tetragonal TaGeP (No. 129); N12; volume: 15.1 Å³/atom
tetragonal TaPt (No. 129), (100)-plane biaxial strain: +1.5%; DFT-HSE06; volume: 16.8 Å³/atom
alpha-oxygen (O), P = 3 GPa; r²SCAN+D3(BJ); volume: 13.4 Å³/atom
monoclinic ordered Sn$_{0.375}$Si$_{0.125}$Ge$_{0.5}$ (No. 6); PET-OMat-S (machine-learned potential); volume: 27.9 Å³/atom